Crystal & Case & Functional & Remark & ⁶⁹Ga isotropic hyperfine coupling [MHz] & Dipolar hyperfine coupling T(⁶⁹Ga) (A∥ = A_iso + 2T) [MHz] \\
\hline
β-Ga2O3 & Zn–Fe defect pair (Zn(Ga)–Fe(Ga)), charge -1, spin 5/2, on the Ga site with 4 O at a mean 1.84 Å and the Ga site with 6 O at a mean 2.00 Å, about C1 symmetry, nucleus: Ga with 6 O at 1.89 to 2.09 Å, 3.02 Å from the atom with the most spin & r2SCAN on HSE06 geometries & the isotropic part lacks core polarization; in a test radical the isotropic part was over 25% off the all-electron value & 9.83 & 0.89 \\
wurtzite GaN & N–Si defect pair (N(i)–Si(Ga)), charge +1, spin 1/2, about Cs symmetry, nucleus: Ga with 4 N at 1.93 to 1.95 Å, 4.55 Å from the atom with the most spin, mean of 2 alike & PBEsol on HSE06 geometries & the isotropic part lacks core polarization & 10.1 & 1.92 \\